Computed values

When Sc$_3$Sb$_2$Bi (No. 194) is calculated with DFT (r2SCAN), the density of states within about 0.4 eV of the Fermi level is 0.212 states/eV per atom.
When Sn$_3$TaSe$_8$ (No. 164) (cell parameters taken from TaSn$_3$S$_8$) is calculated with OFR2, the density of states within about 0.4 eV of the Fermi level is 0.187 states/eV per atom.